Si(110) surface with all other surface sites capped by H, reaction Si4H10(g) → Si2H5* + Si2H5* (dissociative adsorption) at two bonded surface atoms (bare Si and bare Si), 1.25 nm² cell | rev-vdW-DF2//r2SCAN+rVV10 (remark: r2SCAN+rVV10 missed its lab check on barriers; a lower path may exist; crowded by its periodic images) | activation energy with respect to the adsorbed reactant: 0.55 eV | ΔETS with reactants at infinite separation as reference: -0.17 eV | backward reaction barrier: 2.24 eV | energetic span of the reaction path (largest rise from any state to a later one): 0.55 eV
NH2-terminated α-cristobalite SiO2(101) (4.9 groups per nm²), reaction N-H* + InMe3 → N-InMe2* + CH4 (first ligand exchange), 1.63 nm² cell | HSE06-D3(BJ)//r2SCAN+rVV10 (remark: r2SCAN+rVV10 missed its lab check on barriers; the surface is metastable, as it has a lower form) | ΔE‡ relative to the adsorbed reactants: 1.38 eV | saddle-point energy relative to the reactant asymptote: 0.20 eV | back-reaction barrier from the surface-bound products: 1.60 eV
otherwise H-covered Si(001)-2×1, reaction SiH3Cl(g) → SiH3* + Cl* (dissociative adsorption) at the two atoms of one dimer (bare Ge and bare Ge), 2.36 nm² cell | HSE06-D3(BJ)//r2SCAN+rVV10 (remark: r2SCAN+rVV10 missed its lab check on barriers) | activation energy with respect to the adsorbed reactant: 0.38 eV | ΔETS with reactants at infinite separation as reference: -0.14 eV | backward reaction barrier: 1.72 eV | energetic span of the reaction path (largest rise from any state to a later one): 0.38 eV
Ge(111), with one H on each top Ge atom, reaction Ge-H* + HfCl4 → Ge-HfCl3* + HCl (ligand exchange on a hydrogen-ended surface), 1.25 nm² cell | HSE06-D3(BJ)//r2SCAN+rVV10 (remark: not checked against measurements) | activation energy with respect to the adsorbed reactant: 1.74 eV | ΔETS with reactants at infinite separation as reference: 1.08 eV | reverse barrier height with respect to the products in their adsorbed state: 0.39 eV | max(Ej − Ei) over all states i and later states j of the reaction path, including the desorbed state: 1.74 eV
β-Si3N4(0001) with 6.0 OH and 6.0 NH per nm², reaction O-H* + Ru(tmm)(CO)3 → O-Ru(CO)3(tmm·H)* (Ru(tmm)(CO)3 = tricarbonyl(trimethylenemethane)ruthenium), 1.50 nm² cell | rev-vdW-DF2//r2SCAN+rVV10 (remark: r2SCAN+rVV10 missed its lab check on barriers; a lower path may exist; the slab has a lower form) | energy barrier with respect to the adsorbed state: 1.36 eV | ΔE‡ relative to the separated reactants: 0.86 eV